Calculated properties

When LaCoIn5 [#123] is calculated with optB86b-vdW, the volume is 23 Å³/atom.
We ran GGA-PBEsol on TiCuAl [#129] (in the VCuAl lattice) and found that its electronic density of states near the Fermi level (within about 0.2 eV) is 0.837 states/eV per atom, its direction-averaged ωp is 4.014 eV, its intraband plasma energy for polarisation parallel to the basal plane is 4.417 eV, its unscreened plasma frequency along c is 3.050 eV, its direction-averaged ρλ is 11.64 10⁻¹⁶ Ω m² and its in-plane ρλ product is 9.935 10⁻¹⁶ Ω m².
When CsZn4P3 [#123] (uniaxial [001] strain of +2.4%) is calculated with r2SCAN meta-GGA, the average strain perpendicular to the loading direction is -0.361 %.
When ordered Hg0.75Zn0.25S0.5Te0.5 [#25] (under biaxial strain of +2.4% in the (001) plane) is calculated with GGA-PBEsol, the lowest zone-centre optic mode frequency (negative when imaginary) is 14.53 1/cm.
We ran HSE06 hybrid DFT on LiMgLaPd2 [#119] (uniaxial [100] strain of -0.8%) and found that its electronic density of states near the Fermi level (within about 0.2 eV) is 0.445 states/eV per atom.
We ran HSE06 hybrid DFT on ordered In0.6Al0.4P0.6As0.4 [#160] and found that its volume is 25 Å³/atom.
When IrPtAl2 [#65] is calculated with r2SCAN meta-GGA, the cell parameter a is 5.718 Å, the b is 6.734 Å, the lattice constant c is 2.893 Å, the ρ is 13.16 g/cc and the mean nearest-neighbour distance is 2.640 Å.
We ran rev-vdW-DF2 on Cs2LiIrBr6 [#164] and found that its E_f is -1.4 eV atom⁻¹.
We ran r2SCAN meta-GGA on Rb2SeBr4 [#139] (under biaxial strain of +2% in the (110) plane) and found that its strain perpendicular to the (110) plane is -1.527 %.
When Al2CS [#115] (under an applied pressure of 1.5 GPa) is calculated with GGA-PBEsol, the volume is 15 Å³/atom.
We ran r²SCAN+SOC on ordered Sr2AsBr0.5I0.5 [#166] and found that its hole eff. mass (directional harmonic avg.) is 0.677 m_0.
We ran r2SCAN meta-GGA on KSbS2 [#164] and found that its E_f is -0.8 eV atom⁻¹.